With PET-OMAD-S (machine-learned potential), we obtain for the (100) facet of Mg2Cd3Te5 (magnesium cadmium telluride) [C2, no. 5] (5.1 Å thick) a surface energy per unit area of 0.4 J m⁻². Calculations on Rb2Cu2HfTe4 (rubidium copper hafnium telluride) [C222, no. 21] with HSE yield a calculated band gap of 2.0 eV. Calculations on V2WMo2 [R-3m] with GGA-PBEsol yield a formation energy from the elements of -0.1 eV per atom. Calculations on Al-site Pb (site 1 of 2) in D022 vanadium trialuminide [I4/mmm, no. 139] (1 of 27 replaced) with r²SCAN yield a unit-cell parameter a of 3.772 angstrom, a length of lattice vector c of 8.298 angstrom, a mean dopant–neighbour distance over the 12 closest atoms of 2.828 angstrom and a change in cell volume per atom of 2.202 %. With GGA-PBEsol, we obtain for HfTaNb4N6 (hafnium tantalum niobium nitride) [P-6m2, no. 187] a formation energy from the elements of -1.4 eV per atom. With r²SCAN, we obtain for Ga-site Ge (site 3 of 4) in Ga3 P1 Sb2 [R3, no. 146] (1 of 24 replaced) a unit-cell parameter a of 7.226 angstrom, a length of lattice vector c of 20.59 angstrom, a mean dopant–neighbour distance over the 4 closest atoms of 2.581 angstrom and a change in cell volume per atom of 0.513 %. With LDA, we obtain for B substituting for Ge (site 3 of 4) in a sheet of Ge4SSe3 (1 in 16) a vacuum work function of 3.9 eV. With HSE, we obtain for C-site N (site 2 of 4) in Nb2W5C7 (niobium tungsten carbide) [P-6m2, no. 187] (x_N = 14.3%) an electronic DOS in a window of about ±0.4 eV centered on the Fermi energy of 0.225 states/eV per atom. Calculations on Mg-site Na (site 2 of 2) in Mg3ZnO4 (magnesium zinc oxide) [C2/c, no. 15] (1 of 12 replaced) with r2SCAN+D3(BJ)-ATM (remark: doubtful: it includes the strain energy of another functional's geometry) yield a substitution energy of 4.3 eV. Calculations on RuCo2AlC [P4/mmm] with HSE12s yield an electronic DOS in a window of about ±0.4 eV centered on the Fermi energy of 0.267 states/eV per atom, a DOS spin polarization near EF of 4.49 % and a largest local spin magnetic moment μ_spin of 1.852 μ_B. With HSE, we obtain for the (100) surface of CsAuS [Cmcm] (10.4 Å film) an ionization potential of 4.4 eV. With PET-OMat-S (machine-learned potential), we obtain for the W-Ir-Pt compound W2IrPt [P4/mmm, no. 123] a bulk modulus K of 299 GPa. Calculations on the Hf-Ni compound HfNi8 [I4/mmm, no. 139] with PET-OMat-S (machine-learned potential) yield a C44 of 111.8 GPa, a Hill-averaged Poisson ratio of 0.319, a longitudinal wave speed cL in a polycrystal of 5.351 km/s, a vt (polycrystal) of 2.757 km/s and a Debye temperature ΘD from the average sound velocity of 405.1 K. Calculations on the (001) facet of Pd-Au-Zn compound Pd6AuZn2 [Fmmm, no. 69] (12.0 Å thick) with GGA-PBEsol yield a surface energy per unit area of 1.8 J m⁻². With HSE, we obtain for neutral Cu in an interstitial position in As1 Ga2 In3 P4 [Cm, no. 8] (supercell size: 30 atoms) a calculated largest spacing between adjacent energy levels near the Fermi level of 1.253 eV and a calculated HOMO-LUMO gap of 0.000 eV. With r2SCAN+D3(BJ)-ATM, we obtain for Ba-site Cs in BaCuSi (barium copper silicide) [P213, no. 198] (1 of 8 replaced) (remark: doubtful: it includes the strain energy of another functional's geometry) a substitution energy of 1.9 eV.